DFT results

According to r2SCAN+rVV10, a substrate-free Hf0.5Zr0.5O2 film with a thickness of 16 cation layers, cut parallel to the (101) plane of the polar Pca21 crystal (polar axis along c, alternating Hf and Zr planes, clean surfaces) (remark: not checked against measurements; includes the effect of the field from its faces' net charge; it may have no barrier to the lower form; only metastable) has an excess normal force per unit width per face along the 5.04 Å cell edge (positive in tension) of -4.43 N/m, a half the slab's total excess 2D stress perpendicular to the 5.04 Å lattice vector (tensile positive) of 0.82 N/m and a per-face excess shear stress magnitude along the 5.04 Å cell vector of 0.24 N/m.